F₄HKOTe (P2₁), neutral F-site vacancy (site 3 of 4), 32-atom cell, from the pure elements by r2SCAN+D3(BJ) -> defect formation energy 4.65 eV